First-principles data

Cs2AuSb [Cmcm]; DFT-PBEsol; hole mass (harmonic mean over directions): 1.043 m_e; shear modulus (Hill average): 5.01 GPa; Young's modulus (Hill average): 13.46 GPa; Poisson's ratio (Hill average): 0.343; longitudinal speed of sound in a polycrystal: 1.871 km/s
KGeO2H [Cmcm]; mBJ (remark: doubtful); hole mass (harmonic mean over directions): 2.865 m_e
C9H3Cl2NO2S [C2/c]; HSE12 (remark: doubtful); hole mass (harmonic mean over directions): 4.945 m_e
C16H14IN3O2 [P1]; HSE06+D3(BJ) (remark: doubtful); hole mass (harmonic mean over directions): 6.406 m_e
C18H4F4N4S4 [P-1]; DFT (LDA); hole mass (harmonic mean over directions): 3.173 m_e
PNO [Cc]; DFT-PBEsol; hole mass (harmonic mean over directions): 1.342 m_e; shear modulus (Hill average): 51.82 GPa; Young's modulus (Hill average): 115.5 GPa; Poisson's ratio (Hill average): 0.115; longitudinal speed of sound in a polycrystal: 6.699 km/s
C3H6N8 [P-1], at p = 2 GPa; r²SCAN+D3(BJ) (remark: doubtful); hole mass (harmonic mean over directions): 3.221 m_e
InVO4-V, (100) in-plane biaxial strain of +2%, no out-of-plane cell relaxation; DFT-PBEsol; hole mass (harmonic mean over directions): 1.190 m_e; energy relative to the unstrained cell: 9.200 meV/atom; mean in-plane stress, positive in tension: 6.945 GPa
KIn3As2Se2 [P-4m2]; DFT-PBEsol (remark: doubtful: the gap is so narrow that the bands may be inverted); hole mass (harmonic mean over directions): 0.492 m_e
Ag2CdSiSe3Te [Cm]; r²SCAN-L; hole mass (harmonic mean over directions): 0.922 m_e
W2MoSe6 (tungsten molybdenum selenide) [P-6m2]; GFN1-xTB (tight binding) (remark: doubtful: it relaxed to a cell whose proportions differ from the given one's by over 8%); hole mass (harmonic mean over directions): 0.770 m_e
PbMgSe2 (lead magnesium selenide) [Pmc21]; DFT-PBEsol (remark: doubtful); hole mass (harmonic mean over directions): 1.366 m_e